First-principles data

At the r2SCAN+rVV10 level, Cd4ZnS5 (space group R3m, No. 160) shows a ΔHf of -0.81 eV atom⁻¹.